Computed values

Compound & Space group & System & Theory & Remark & Result \\
\hline
CoNiAs & Pnma & neutral Ni antisite on the As site, 24-atom supercell, elemental reference states & r²SCAN & doubtful: it includes the strain energy of another functional's geometry & formation energy E$_{f}$ 2.18 eV \\
MgHfZn$_{2}$ & Fm-3m & (110) surface plane, film thickness 6.9 Å & SOGGA & doubtful: it includes the strain energy of another functional's geometry & surface energy 1.53 J m⁻² \\
Ta$_{4}$AlC$_{3}$ MAX phase & - & W-for-Ta substitution (3-fold site), 12.5% W doping & vdW-DF2 & - & density of electronic states g(E) within roughly 0.4 eV on either side of the Fermi level 0.376 states/eV per atom \\
cubic K$_{2}$LiAlH$_{6}$ & - & Co-for-Li substitution, substitution level 1/4 & mBJ & - & theoretical E$_{LUMO}$ − E$_{HOMO}$ 1.598 eV \\
Ba$_{2}$Sr$_{3}$Pd & Immm & - & PET-OMAD-S (machine-learned potential) & - & E$_{form}$ -0.21 eV/atom \\
NiSn6Bi & C2/m & (110) surface, 10.3 Å film & r²SCAN & - & density of electronic states g(E) within roughly 0.2 eV on either side of the Fermi level 0.436 states/eV per atom \\
TaNiSi & R-3m & (11-20) surface plane, film thickness 3.9 Å & r²SCAN & - & surface energy 2.11 J m⁻² \\
Ir$_{4}$As$_{4}$TeSe$_{3}$ & R3 & - & HLE16 & - & mean electronic dielectric constant ε$_{∞}$ 19.95; E$_{onset}$ (α = 10 μm⁻¹) 1.563 eV; reflectance at 589 nm 54.23 %; index of refraction n for 589 nm light 5.506; k at 589 nm 2.406; index of refraction n for 193 nm light 1.625 \\
RhCo$_{5}$Ni$_{2}$ & Pmmn & - & PBEsol & without LO-TO splitting & top zone-centre optical mode 297 1/cm \\
SrGeN2 & I-42d & neutral Ge vacancy, 32-atom cell & r²SCAN & - & cell spin magnetic moment 4 μ_B; largest single-site spin moment (m$_{max}$) 0.573 μ_B \\
GdZnAsO & P4/nmm & (100) surface plane, film thickness 5.9 Å & PBEsol & - & total magnetic moment per atom 1.75 μ_B/atom \\
Sc$_{4}$SnBiN$_{2}$ & P-6m2 & - & PBEsol & - & average volume per atom 16.9 Å^3/atom \\